Calculated properties

| Crystal | Functional | Remark | Activation barrier from the separately adsorbed reactants [eV] |
|---|---|---|---|
| the reaction cyclo[C(C(C)(CH2))CCHC(CH3)(O)CHCH]* + O* → cyclo[C(C(C)(CH2))CCC(CH3)(O)CHCH]* + OH* on Ru(10-11) | RPBE//rev-vdW-DF2 | the barrier may be too low, as DFT didn't follow the whole path | 1.42 |